DFT results

* MoSi<sub>6</sub>W<sub>2</sub> in C222: DFT-LDA softest optical mode frequency at q = 0 (negative if unstable) 157.5 cm⁻¹
* In2PSb in R3m, (11-20) surface, 4.4 Å film: GGA-PBE γ<sub>surf</sub> 0.30 J/m²